Simulation summary

r²SCAN+rVV10 run on ClF3 adsorbed on α-cristobalite SiO2(101) with 2.4 OSiMe3 and 2.4 OH per nm², coverage 0.61 per nm², intact (remark: distant slab atoms move, so it may depend on the cell's size; one of several forms of this termination; at best metastable, as a reacted form is lower in r2SCAN+rVV10) finished: shortest hydrogen bond (O-H···F, from the surface's H to the acceptor) = 1.77 Å, largest change in Cl-F bond length on adsorption = 0.068 Å